compound & symmetry & case & functional & remark & result \\
\hline
InGaNSb & Pmc21 & - & DFT (PBEsol) & - & average volume per atom 21.0 Å^3/atom \\
hexagonal-diamond Ge & P63/mmc & -0.8% biaxial strain in the (10-10) plane & DFT-LDA & - & ΔE vs. the undeformed cell 1.506 meV/atom; average of the two in-plane principal stresses (tension taken as positive) -1.336 GPa \\
CSi3 & R3m & uniaxial ε_[0001] = -3%, ε⊥ = 0 & PET-OMAD-S (machine-learned potential) & without LO-TO splitting & highest phonon wavenumber at q = 0 (without LO–TO splitting) 764 cm-1 \\
antifluorite dilithium telluride & Fm-3m & [001] axis strained uniaxially by -1.5% & DFT (PBEsol) & - & total (electronic + ionic) dielectric constant 8.3 \\